Simulation summary

Compound	Case	Theory	Remark	Longitudinal acoustic velocity along c (open circuit) [km s⁻¹]
Al0.83Sc0.17N (wurtzite), Lu content 16.7% of cation sites	stress-free, one quasi-random Al32Sc8Lu8N48 cell	r2SCAN+rVV10	-	7.49
Al0.67Sc0.33N (wurtzite), Ga content 8.33% of cation sites	(0001) film at -1% biaxial strain, one quasi-random Al28Sc16Ga4N48 cell	GGA-PBEsol	not checked against measurements	8.41
AlN (wurtzite), Gd content 8.33% of cation sites	stress-free, one quasi-random Al44Gd4N48 cell	HSE	-	9.57
wurtzite GaN with P on 4.17% of the anion sites	stress-free, Ga48P2N46 cell	GGA-PBEsol	not checked against measurements	7.87
wurtzite-type AlN with strontium substituted on 4.17% and hafnium on 4.17% of the cation sites	stress-free, one quasi-random Al44Sr2Hf2N48 cell	r2SCAN+rVV10	-	9.71
wurtzite-type AlN with magnesium substituted on 25% and silicon on 25% of the cation sites	stress-free, one quasi-random Al24Mg12Si12N48 cell	r²SCAN	-	10.62
w-AlN with 6.25% Si and 2.08% compensating vacancies on the cation sublattice	(0001) film at +2% biaxial strain, one quasi-random Al44Si3N48 cell	LDA	not checked against measurements	10.35
wurtzite AlN with Mg on 12.5% of the cation sites and Zr on 12.5% of the cation sites	stress-free, one quasi-random Al36Mg6Zr6N48 cell	r²SCAN	-	9.12
w-Al0.75Sc0.25N with 6.25% Si and 2.08% compensating vacancies on the cation sublattice	(0001) film at -1% biaxial strain, one quasi-random Al32Sc12Si3N48 cell	LDA	not checked against measurements	9.16
GaN (wurtzite), Yb content 4.17% of cation sites	stress-free, one quasi-random Ga46Yb2N48 cell	LDA	not checked against measurements	7.69
wurtzite-type AlN with calcium substituted on 8.33% and titanium on 8.33% of the cation sites	stress-free, one quasi-random Al40Ca4Ti4N48 cell	r²SCAN	-	9.91
Al0.67Sc0.33N (wurtzite), B content 16.7% of cation sites	stress-free, one quasi-random Al24Sc16B8N48 cell	r2SCAN+rVV10	-	8.56